Simulation summary

According to r2SCAN on HSE06 geometries, fluorine replacing oxygen adjacent to zinc replacing aluminum (FO–ZnAl) in α-Al2O3 in R-3c (q = -1, S = 1/2, approximately C1 symmetry) (remark: this charge is never the stable one) has a net spin on all the Al atoms of 0.26 electrons, a net spin on all the F atoms of 0.15 electrons, a net spin on all the O atoms of 0.36 electrons and a net spin on all the Zn atoms of 0.23 electrons.